r²SCAN + transition-state theory with r²SCAN vibrations gives hafnium monosilicide (Pnma) (0.2 atomic percent excess silicon) (remark: this method missed its lab check on diffusion in compounds; a lower path may exist) a local Arrhenius slope −kB ∂ln D/∂(1/T) at 300 °C for net-transport, non-tracer D of Hf along c of 3.34 eV, a log10 of the mass-transport (non-tracer) diffusion coefficient of Hf along the c axis in cm²/s at 100 °C of -50.1, a log10 of the mass-transport (non-tracer) diffusion coefficient of Hf along the c axis in cm²/s at 300 °C of -34.4, a log10 of the mass-transport (non-tracer) diffusion coefficient of Hf along the c axis in cm²/s at 400 °C of -30.1, a pre-exponential factor of the net-transport (non-tracer) diffusion coefficient of Hf along the c axis of 9e-06 cm²/s and an activation volume for net-transport (non-tracer) diffusion of Hf along the c axis of 1.42 atomic volumes.

PBEsol + transition-state theory with r²SCAN vibrations gives HfAl (Cmcm) (exactly stoichiometric) (remark: the same calculation in r2SCAN missed its lab check on diffusion in compounds; a lower path may exist) a local Arrhenius slope −kB ∂ln D/∂(1/T) at 300 °C for net-transport, non-tracer D of Hf along c of 4.00 eV, a log10 of the mass-transport (non-tracer) diffusion coefficient of Hf along the c axis in cm²/s at 100 °C of -55.1, a log10 of the mass-transport (non-tracer) diffusion coefficient of Hf along the c axis in cm²/s at 300 °C of -36.2 and a log10 of the mass-transport (non-tracer) diffusion coefficient of Hf along the c axis in cm²/s at 400 °C of -31.0.

RPBE + transition-state theory with r²SCAN vibrations predicts that hafnium disilicide (Cmcm) (0.2 atomic percent excess hafnium) (remark: the same calculation in r2SCAN missed its lab check on diffusion in compounds; a lower path may exist) has a local Arrhenius slope −kB ∂ln D/∂(1/T) at 300 °C for net-transport, non-tracer D of Hf along c of 2.48 eV, a log10 of the mass-transport (non-tracer) diffusion coefficient of Hf along the c axis in cm²/s at 100 °C of -39.3, a log10 of the mass-transport (non-tracer) diffusion coefficient of Hf along the c axis in cm²/s at 300 °C of -27.6 and a log10 of the mass-transport (non-tracer) diffusion coefficient of Hf along the c axis in cm²/s at 400 °C of -24.3.

r²SCAN + transition-state theory with r²SCAN vibrations predicts that dihafnium silicide (I4/mcm) (0.2 atomic percent excess silicon) (remark: this method missed its lab check on diffusion in compounds; a lower path may exist) has an Arrhenius activation energy of the basal-plane mass-transport diffusion coefficient of Hf (not the tracer coefficient) at 300 °C of 5.08 eV, a log10[D_Hf (cm² s⁻¹)] for net mass transport, not tracer diffusion, at 100 °C, ⊥ c of -70.0, a log10[D_Hf (cm² s⁻¹)] for net mass transport, not tracer diffusion, at 300 °C, ⊥ c of -46.1, a log10[D_Hf (cm² s⁻¹)] for net mass transport, not tracer diffusion, at 400 °C, ⊥ c of -39.4, a frequency factor D0 for net hafnium transport perpendicular to the c axis (not tracer diffusion) of 0.04 cm²/s and an activation volume for Hf diffusion perpendicular to the c axis, net transport rather than tracer of 1.06 atomic volumes.